(010) orthorhombic TaIr5 surface (Cmmm, #65), 17.4 Å thick layer; HSE03; calculated energy band gap: 0.00 eV
(10-10) hexagonal Sc3Au2CuZn3 surface (P-62m, #189), 12.2 Å thick layer; HSE; calculated energy band gap: 0.00 eV
(100) orthorhombic Cd5S3SeTe surface (Imm2, #44), 8.5 Å thick layer; HSE; calculated energy band gap: 1.84 eV
cubic NiBiSe (P213, #198); HISS; calculated energy band gap: 0.00 eV